Computed values

| Crystal | Symmetry | System | Method | Remark | Result | measured |
|---|---|---|---|---|---|---|
| CrB-type nickel monoboride | - | neutral boron vacancy defect, 24-atom simulation cell | PBEsol | - | displacement d_max of the most displaced host atom 0.089 angstrom | - |
| B31 rhodium monogermanide(001) | - | thickness t = 13.0 Å | vdW-DF-cx | - | vacuum work function 4.64 eV | - |
| orthorhombic Zn3Hg2S4Se(010) | No. 44 | thickness t = 5.9 Å | LDA | - | surface energy per unit area 0.53 J/m2 | - |
| YB6 | Pm-3m | neutral B interstitial, 28-atom cell | PBEsol | - | DOS within ~0.4 eV of EF 0.102 states/eV per atom | - |
| tungsten(IV) sulfide | - | phosphorus substitutional on sulfur in a sheet, on 1 of 24 sublattice sites | PBE | doubtful | total magnetization of the cell 0.308 μB; maximum local spin moment 0.020 μB | - |
| CsCl-type RhMg | - | - | PW91 | doubtful | DOS within ~0.2 eV of EF 0.591 states/eV per atom | - |
| MnP-type PdSi | Pnma | - | PBEsol | - | DOS within ~0.2 eV of EF 0.239 states/eV per atom | - |
| Bi2Sb2S3Te2Se | Cm | sheet, 1 layer | RPBE+D3 | doubtful | EA 3.98 eV | - |
| rhombohedral MgCdSSe | No. 160 | neutral hydrogen interstitial, 28-atom simulation cell | PBEsol | - | displacement d_max of the most displaced host atom 0.410 angstrom | - |
| body-centered cubic molybdenum(001) | - | thickness t = 9.4 Å | r2SCAN | - | surface energy per unit area 3.44 J/m2 | Mo (bcc, Im-3m): mean surface energy = 2.2 J/m² |
| monoclinic Sn3SSe5 | No. 8 | ultrathin sheet, 4-layer stack | r2SCAN+rVV10 | doubtful | E_vac − E_VBM 6.20 eV | - |
| rhombohedral In4NP3(11-20) | No. 160 | thickness t = 8.1 Å | r2SCAN | doubtful: it includes the strain energy of another functional's geometry | surface energy per unit area 0.57 J/m2 | - |